Hf₃MgN₄ in I4/mmm, no. 139
functional: PBEsol
V/N: 11.1 Å3/atom

Y3Fe2Co6Ni in R-3m
functional: PBEsol
V/N: 14.0 Å3/atom

As₂BrClSr₄ in P2/m, no. 10, P2/m ordering, 46% unlike pairs
functional: HSE06
V/N: 32.6 Å3/atom

InBi2Se4 in R-3m
functional: optB88-vdW
V/N: 29.0 Å3/atom